{"compound": "Sr2LaAl2Ge4", "space_group": "C2/m", "method": "r2SCAN", "energy of formation [eV per atom]": -0.60}
{"compound": "BaPbHf2O6", "space_group": "Amm2", "system": "Cu substituting for Pb, 1 in 4", "method": "Hartree-Fock", "net spin moment of the cell [μB]": 1, "largest spin moment on one atom [μB]": 0.956}
{"compound": "KFeTi2O6", "space_group": "C2/c", "system": "N substituting for O (site 3 of 3), 1 in 24", "method": "r2SCAN", "remark": "not the ground state", "lattice constant a [Å]": 9.228, "lattice constant b [Å]": 11.52, "lattice constant c [Å]": 6.213, "mean distance from the doped site to its 2 nearest neighbours [Å]": 1.794, "change in volume per atom [%]": -0.128}
{"compound": "HfRhP", "space_group": "P31m", "system": "neutral rhodium on the hafnium site, 27-atom cell, from the pure elements", "method": "HSE06", "remark": "doubtful: it includes the strain energy of another functional's geometry", "defect formation energy [eV]": 2.37}
{"compound": "MgCo4Ge6", "space_group": "I-42m", "method": "HSE06", "remark": "doubtful: it includes the strain energy of another functional's geometry", "energy of formation [eV per atom]": -0.06}
{"compound": "Hf2ZrTiN4", "space_group": "R-3m", "system": "(11-20) surface, 4.7 Å film", "method": "optPBE-vdW", "work function [eV]": 3.72}
{"compound": "Ba2SnBi2", "space_group": "Immm", "system": "(010) surface, 11.1 Å film", "method": "r2SCAN", "surface energy [J/m²]": 0.39}
{"compound": "NaMgSb", "space_group": "P4/nmm", "system": "tin dopant on an antimony site, 1 in 16", "method": "PBEsol", "theoretical widest gap near the Fermi level [eV]": 0.810, "theoretical gap between filled and empty levels [eV]": 0.000}